Simulation summary

At the r2SCAN+rVV10 with dielectric-dependent hybrid r2SCAN band edges level, the GaSb(110)/ZnSnAs$_{2}$(110) interface (remark: not checked against measurements) shows a VBM of GaSb relative to ZnSnAs$_{2}$ of 0.52 eV and a CBM of GaSb relative to ZnSnAs$_{2}$ of 0.47 eV.